Task: estimate the RPBE//rev-vdW-DF2 result for the reaction MoO(acac)2(OH)* + H* → MoO(acac)2* + H2O* on Mo(110) (acac: acetylacetonate) (remark: only an estimate, as no saddle converged).
Answer: barrier height from the separately adsorbed reactants 1.43 eV